Formula & Symmetry & Case & Functional & Remark & Result \\
\hline
H-saturated Ge(100)-2×1 (two H per dimer, one on each Ge) & - & band of the C-H stretch of CH3 bonded to N (the higher in wavenumber of 2 such; one mode per cell) at the reacting site after the step Ge-H* + Hf(NEtMe)4 → Ge-NEtMe* + HfH(NEtMe)3, 1.3 nm² per periodic cell & r2SCAN+rVV10 & the product may have lower forms & harmonic vibrational wavenumber ν̃ 3031 cm^-1; anharmonicity-corrected wavenumber (Morse model) 2893 cm^-1; harmonic wavenumber after deuteration (H → D) 2233 cm^-1 \\
Q³ α-cristobalite SiO2(101) surface (4.9 SiOH nm⁻²) & - & loss peak (mostly the symmetric C-H stretch of CH3 bonded to Si) in the infrared difference spectrum (after less before, reacting groups only, field normal to the surface, 20 cm-1 line width) of the step O-SiMe3* + AlMe3 → O-AlMe2* + SiMe4 (earlier: SiMe3(NMe2) binds at O-H and loses NMe2 as HNMe2), 1.6 nm² per periodic cell & r2SCAN+rVV10 & such values missed their lab check in r2SCAN+rVV10; the product may have lower forms & harmonic vibrational wavenumber ν̃ 3010 cm^-1 \\
bare (0001)-oriented Ru & - & band of the symmetric stretch of H bonded to B and Ru (the higher in wavenumber of 2 such; one mode per cell) at the reacting site after the step BH3 → BH2* + H*, 1.0 nm² per periodic cell & r2SCAN+rVV10 & such values missed their lab check in r2SCAN+rVV10; the product may have lower forms & harmonic vibrational wavenumber ν̃ 1890 cm^-1; harmonic wavenumber after deuteration (H → D) 1397 cm^-1 \\
cubic yttrium oxide & - & H_i–V_Y pair, charge -2, C1 symmetry, local vibrational mode: the highest of 3 found about its light atoms, mainly a stretch of O-H & HSE06 at r2SCAN's lattice & - & ω_harm 3670 cm^-1 \\
bare (111)-oriented Ir & - & band of the antisymmetric Si-C stretch of CH3 bonded to Si (mixed with the rock of CH3 bonded to Si; 2 modes per cell) at the reacting site before the step SiMe3* → SiMe2* + Me* (earlier: SiMe3(NMe2) dissociates at its bond to NMe2), 1.0 nm² per periodic cell & r2SCAN+rVV10 & such values missed their lab check in r2SCAN+rVV10 & intensity-weighted mean harmonic frequency 662 cm^-1; harmonic wavenumber after deuteration (H → D) 526 cm^-1 \\
W(110), with half a layer of O in threefold hollows (2×1) & - & band of the antisymmetric C-H stretch of CH3 bonded to N (3 modes per cell) at the reacting site after the step SiMe3(NMe2) → SiMe3* + NMe2*, 1.1 nm² cell & DFT (PBEsol) & such values missed their lab check in r2SCAN+rVV10; the product may have lower forms & intensity-weighted mean harmonic frequency 2982 cm^-1 \\
bare (110)-oriented Mo & - & band of the bend of OH bonded to three Mo (the lower in wavenumber of 2 such; one mode per cell) at the reacting site before the step OH* → O* + H* (earlier: OH is adsorbed alone), 1.1 nm² per periodic cell & DFT (PBEsol) & such values missed their lab check in r2SCAN+rVV10 & harmonic vibrational wavenumber ν̃ 546 cm^-1 \\
hydroxylated monoclinic HfO2(001), with 7.6 bridging OH per nm² & - & band of the bend of OH bonded to two Hf (the 3rd highest in wavenumber of 3 such; 4 modes per cell), 1.1 nm² cell & rev-vdW-DF2 & such values missed their lab check in r2SCAN+rVV10; less sure, as it couples to atoms that were held & intensity-weighted mean harmonic frequency 635 cm^-1 \\
uncovered InAs(110) & - & gain peak (mostly the umbrella of CH3 bonded to N) in the infrared difference spectrum (after less before, reacting groups only, field normal to the surface, 20 cm-1 line width) of the step SiMe3(NMe2) → SiMe3* + NMe2*, 1.6 nm² per periodic cell & r2SCAN+rVV10 & the product may have lower forms & harmonic vibrational wavenumber ν̃ 1439 cm^-1 \\
amorphous InGaZnO4 with 6.9 OH/nm² & - & band of the bend of OH bonded to In and Zn (mixed with the Ga-O stretch of O bonded to Ga and Si; the lower in wavenumber of 2 such; one mode per cell) at the reacting site after the step O-H* + O-SiH2(NEt2)* → (O)2SiH2* + HNEt2 (earlier: SiH2(NEt2)2 binds at O-H and loses NEt2 as HNEt2), 1.2 nm² per periodic cell & DFT (PBEsol) & such values missed their lab check in r2SCAN+rVV10; one small patch, and a learned potential made the glass; the product may have lower forms; less sure, as it couples to atoms that were held & harmonic vibrational wavenumber ν̃ 616 cm^-1 \\
β-Si3N4(0001) with 6.0 NH2 and 6.0 NH per nm² & - & band of the rock of CH3 bonded to C (mixed with the C-C stretch of CH3 bonded to C; 2 modes per cell) at the reacting site after the step N-H* + Ru(EtCp)(dmpd) → N-Ru(EtCp)* + Hdmpd (dmpd = 2,4-dimethylpentadienyl), 1.5 nm² cell & r2SCAN+rVV10 & such values missed their lab check in r2SCAN+rVV10; the product may have lower forms & intensity-weighted mean harmonic frequency 1074 cm^-1; harmonic wavenumber after deuteration (H → D) 881 cm^-1 \\
monoclinic ZrO2 & P21/c & N on O's site next to Si on Zr's site, charge -1, at a 4-fold site of O, C1 symmetry, local vibrational mode: the 3rd highest of 3, shared by the defect's Si and N & DFT (r2SCAN) & its lab check passed, but had no case like this; may lie within the host's longitudinal optical band & ω_harm 821 cm^-1 \\
OH-terminated α-Al2O3(0001) with 15.3 bridging OH nm⁻² & - & band of the O-H stretch of hydrogen-bonded OH bonded to two Al (one mode per cell) at the reacting site before the step Ru(dmbd)(CO)3 → Ru(dmbd)(CO)2* + CO (dmbd = 2,3-dimethylbutadiene), 1.4 nm² per periodic cell & r2SCAN+rVV10 & such values missed their lab check in r2SCAN+rVV10 & harmonic vibrational wavenumber ν̃ 3584 cm^-1; harmonic wavenumber after deuteration (H → D) 2609 cm^-1 \\
bare Rh(111) & - & band of the skeletal bend at C bonded to Ni, O and Rh (mixed with the skeletal bend at Ni bonded to three C and three Rh; skeletal bend at Rh bonded to C, Ni and 9 Rh; the higher in wavenumber of 2 such; 3 modes per cell) at the reacting site after the step Ni(CO)4 → Ni(CO)3* + CO*, 1.0 nm² cell & rev-vdW-DF2 & such values missed their lab check in r2SCAN+rVV10; the product may have lower forms & intensity-weighted mean harmonic frequency 385 cm^-1 \\
zinc-blende GaAs & F-43m & Si on Ga's site next to a vacancy of As, charge 0, Cs symmetry, local vibrational mode: the 3rd highest of 3 & HSE06 at r2SCAN's lattice & may lie within the host's longitudinal optical band & vibrational wavenumber in the harmonic approximation using a cell with 64 sites and a single k point 305 cm^-1 \\
wurtzite aluminum nitride & - & Ca_Al–C_N pair, charge +4, C1 symmetry, local vibrational mode: the only one, mainly a stretch of N-C & RPBE at r2SCAN's lattice & - & ω_harm 2078 cm^-1 \\
otherwise hydrogen-covered silicon (110) face & - & band of the Si-H stretch of SiH bonded to three Si (2 modes per cell) beside the reacting site before the step Ge2H6(g) → GeH3* + GeH3* (at two bonded surface atoms (bare Ge and bare Ge)), 1.3 nm² per periodic cell & rev-vdW-DF2 & - & intensity-weighted mean harmonic frequency 2063 cm^-1 \\
zinc-blende gallium phosphide & - & O_P–O_P pair, charge -2, C1 symmetry, local vibrational mode: the 5th highest of 5, in a phonon gap & DFT (r2SCAN) & its lab check passed, but had no case like this; the cell may be too small & ω_harm 263 cm^-1 \\
sphalerite-type ZnS(110) with a 2:1 mix of molecular and dissociated (SH + H) H2S, totaling one molecule per surface Zn & - & band of the S-H stretch of weakly hydrogen-bonded SH bonded to Si and Zn (one mode per cell) at the reacting site after the step S-H* + SiMe3(NMe2) → S-SiMe3* + HNMe2, 1.2 nm² per periodic cell & DFT (PBEsol) & the product may have lower forms & harmonic vibrational wavenumber ν̃ 2395 cm^-1 \\